First-principles data

| Compound | System | Theory | Remark | Result |
|---|---|---|---|---|
| polar o-phase (Pca21) ZrO₂ (100) film with 6 layers of metal ions and vacuum on both sides | polar axis: c, adsorbed HCl: 2 per face, cell area: 26 Å² | r²SCAN+rVV10 | not checked against measurements | surface energy γ (mean of both faces, relative to the crystal and free HCl at 0 K) -0.09 J/m^2; E − E_ref (ref.: bulk monoclinic P21/c with isolated HCl at 0 K) 9.5 meV per cation; ΔE_bulk of the parent phase relative to the m-phase (P21/c) 34.8 meV per cation; [E(slab + n HCl) − E(bare slab) − n E(HCl)]/n -1.494 eV |
| polar o-phase (Pca21) HfO₂ (010) film with 6 layers of metal ions and vacuum on both sides | biaxially strained by -1.5%, bare surfaces, polar axis [001] | r²SCAN+rVV10 | not checked against measurements | surface energy γ (mean of both faces, relative to the equally strained crystal) 2.44 J/m^2; energy relative to the unstrained bulk monoclinic (P21/c) phase 713.4 meV per cation; bulk energy change from the unstrained monoclinic (P21/c) phase to the parent crystal at the slab's strain 65.8 meV per cation; abs(E_vac(top face) − E_vac(bottom face)) 0.00 eV |
| unsupported 5-cation-layer Hf₀.₅Zr₀.₅O₂ (1̄11) slab cleaved from the monoclinic P21/c phase | Hf planes alternating with Zr planes, HF coverage: 1 per 44 Å² cell on each face | LDA on r²SCAN+rVV10 geometries | not checked against measurements | surface energy γ (mean of both faces, relative to the crystal and free HF at 0 K) 0.54 J/m^2; E − E_ref (ref.: bulk monoclinic P21/c with isolated HF at 0 K) 148.9 meV per cation; [E(slab + n HF) − E(bare slab) − n E(HF)]/n -2.193 eV |